First-principles data

r²SCAN with HSE06 band edges run on Ga3InN4 (P3m1, trigonal), N on the In site, reservoirs: phases into which the host would decompose finished: formation energy with Fermi level at valence band top (charge +2) = 2.62 eV, formation energy with Fermi level at valence band top (charge +1) = 3.07 eV, formation energy with Fermi level at valence band top (charge 0) = 4.37 eV, formation energy with Fermi level at valence band top (charge -1) = 6.99 eV
r²SCAN+rVV10 run on Cd2SSe(102) (I-42d, tetragonal), outermost layer Cd2SSe, subsurface Cd2SSe finished: tensile surface stress averaged over directions = 0.2 N/m
HSE06 run on 4H-CSi (P6_3mc, hexagonal), H interstitial adjacent to Be replacing Si finished: binding energy (positive if they attract) (Fermi level at the valence band's top) = 1.77 eV, binding energy (positive if they attract) (Fermi level at mid-gap) = 3.02 eV, binding energy (positive if they attract) (Fermi level at the conduction band's bottom) = 0.28 eV, binding energy (positive if they attract) (between neutral defects) = 4.11 eV
r²SCAN with HSE06 band edges run on K5Mo4Na3O16 (P1, triclinic), Nd replacing Na, Wyckoff 1a (0.72, 0.38, 0.59), at the chemical potential limit that most favors the defect (remark: further charges may be stable) finished: formation energy with Fermi level in mid gap = -0.97 eV
HSE06 run on I6Li2O18Pt (P3, trigonal), N replacing O, 3d position, fractional coordinates 0.53, 0.39, 0.32 (remark: further charges may be stable) finished: transition level above valence band (+3/+2) = 1.01 eV, transition level below conduction band (+3/+2) = 2.53 eV, transition level above valence band (+2/+1) = 1.19 eV, transition level below conduction band (+2/+1) = 2.35 eV, transition level above valence band (+1/0) = 1.68 eV, transition level below conduction band (+1/0) = 1.85 eV
HSE06 run on w-AlN, O replacing N adjacent to C replacing N finished: binding energy (positive if they attract) (C_N(+1) + O_N(+1) → C_N–O_N(+2)) = -0.40 eV, binding energy (positive if they attract) (C_N(0) + O_N(+1) → C_N–O_N(+1)) = 0.09 eV, binding energy (positive if they attract) (C_N(-1) + O_N(+1) → C_N–O_N(0)) = 0.64 eV, binding energy (positive if they attract) (C_N(-1) + O_N(-1) → C_N–O_N(-2)) = -0.21 eV
HSE06 run on S2Si (P2_1/c, monoclinic), As replacing Si finished: transition level above valence band (+1/0) = 1.82 eV, transition level below conduction band (+1/0) = 2.26 eV, transition level above valence band (0/-1) = 2.17 eV, transition level below conduction band (0/-1) = 1.91 eV
r²SCAN with HSE06 band edges run on CsCdP3O9 (Pnma), Ba on Cs's site, in the growth that favours it most finished: formation energy with Fermi level in mid gap = 0.45 eV
r2SCAN run on cassiterite (O2Sn), excess electron self-trapped as a small polaron (remark: no self-trapped carrier was found) finished: trapping energy = 0.00 eV
r²SCAN+U run on La16Ni8O33 (I-4, tetragonal) finished: magnetisation = 0.21 T, spin polarisation at Fermi level = 100 %
HSE06 run on Ga2Ge2O7(010) (P2_1/c, monoclinic), outermost layer O, subsurface O and Ga, from the bulk band edges finished: ionization potential = 9.09 eV
r²SCAN+rVV10 with HSE06 band edges run on Ag2CdSe4Si (I-42m, tetragonal), Sr replacing Ag, at the chemical potential limit most favorable to the defect finished: formation energy with Fermi level at valence band top (charge +1) = 0.62 eV, formation energy with Fermi level at valence band top (charge 0) = 2.00 eV
r²SCAN with HSE06 band edges run on O20Sn7Ti3 (Cmmm, orthorhombic), interstitial O, at the chemical potential limit most favorable to the defect (remark: further charges may be stable) finished: formation energy with Fermi level in mid gap = 3.42 eV
r²SCAN+rVV10 with HSE06 band edges run on I3RhTe6 (R-3c, rhombohedral), Br replacing I, reservoirs: phases into which the host would decompose finished: formation energy with Fermi level at valence band top (charge 0) = 0.43 eV
r²SCAN+rVV10 run on As2S5(100) (Fdd2, orthorhombic), outermost layer S (out of AsS), subsurface As (out of AsS) and S, from the bulk band edges finished: electron affinity = 3.79 eV
r2SCAN run on CIn2La6O(111) (Fm-3m, cubic), outermost layer half a layer of O, subsurface La3In finished: surface energy = 0.88 J/m²
HSE06 run on C (Fd-3m), Ir on C's site finished: transition level above valence band (+1/0) = 3.19 eV, transition level below conduction band (+1/0) = 2.12 eV, transition level above valence band (0/-1) = 4.30 eV, transition level below conduction band (0/-1) = 1.01 eV
r²SCAN+rVV10 run on BiS2 (C2/m, monoclinic) finished: exfoliation energy = 28.4 meV/Å², exfoliation energy = 150 meV/atom, exfoliation energy without relaxing the layer = 44.5 meV/Å²
r2SCAN run on Fe6Al2B (P-62m), (11-20) surface, ending in Fe over 2 Fe and, on the other side, ending in 2 Fe over Al2B finished: mean surface energy = 2.16 J/m², mean tensile surface stress averaged over directions = 0.6 N/m
r2SCAN run on Bi2O12PdSe4(10-1) (P2_1/c, monoclinic), outermost layer half a layer of Se2O4, subsurface O, Bi, O, SeO, PdO2, SeO, O, Bi, O, Se2O4 and O finished: surface energy = 0.43 J/m²
HSE06 run on beta-BH4K(100), outermost layer H, subsurface KBH2, from the bulk band edges finished: ionization potential = 7.72 eV
r2SCAN run on CoPTa (Pnma, orthorhombic) finished: nearest neighbours (Co–P) = 2.25 Å, nearest neighbours (Ta–P) = 2.56 Å
r²SCAN with HSE06 band edges run on Cu2GeS4Sr (P3_221, trigonal), Li replacing Sr, at the chemical potential limit most favorable to the defect finished: formation energy with Fermi level at valence band top (charge 0) = 1.77 eV, formation energy with Fermi level at valence band top (charge -1) = 1.85 eV
r²SCAN with HSE06 band edges run on AlK2LiP2 (Ibam, orthorhombic), Li on the K site, at the chemical potential limit most favorable to the defect finished: formation energy with Fermi level at valence band top (charge +2) = 1.22 eV, formation energy with Fermi level at valence band top (charge 0) = 0.47 eV, formation energy with Fermi level at valence band top (charge -1) = 2.98 eV, formation energy with Fermi level at valence band top (charge -2) = 6.38 eV
r²SCAN with HSE06 band edges run on luzonite-type AlAs4Ga3, O replacing As (remark: further charges may be stable) finished: transition level above valence band (+1/-1) = 1.09 eV, transition level below conduction band (+1/-1) = 0.57 eV
HSE06 run on monoclinic HfO2, Ti interstitial finished: zero phonon line (hole capture at charge +2) = 3.16 eV, relaxation energy (hole capture at charge +2) = 0.97 eV, mean phonon energy (hole capture at charge +2) = 63 meV, lower bound on the Huang Rhys factor (hole capture at charge +2) = 15.3, classical barrier to nonradiative capture (hole capture at charge +2) = 1.24 eV, emission peak if radiative (hole capture at charge +2) = 2.19 eV
r2SCAN run on AlCNb2 MAX phase, S in dilute solid solution (remark: it replaces Al) finished: heat of solution at saturation = 2.34 eV, change of volume = -2.5 Å³ per solute atom
r2SCAN run on Ca10O26P6 (P-3, trigonal), neutral P vacancy defect, at the P-rich extreme finished: formation energy = 13.06 eV
HSE06 run on KNdO8W2(010) (C2/m, monoclinic), outermost layer Nd, subsurface 2 O and W, from the bulk band edges (remark: 4f levels left out) finished: electron affinity = 0.93 eV
r2SCAN run on CaZr(AsO4)2 (I-4m2), (112) surface, ending in 2 O over O, from the bulk band edges finished: ionization potential = 7.47 eV
r²SCAN with HSE06 band edges run on zinc-blende AlP (F-43m, cubic), P vacancy defect finished: emission width at 300 K (hole capture at charge 0) = 0.35 eV
r²SCAN with HSE06 band edges run on O6ScY3 (R-3, rhombohedral), Sc vacancy defect, crystallographic site 3b, atomic coordinates (0, 0, 0.5) finished: zero phonon line (electron capture at charge -2) = 4.17 eV, relaxation energy (electron capture at charge -2) = 1.09 eV, mean phonon energy (electron capture at charge -2) = 50 meV, lower bound on the Huang Rhys factor (electron capture at charge -2) = 21.9, classical barrier to nonradiative capture (electron capture at charge -2) = 2.20 eV, emission peak if radiative (electron capture at charge -2) = 3.09 eV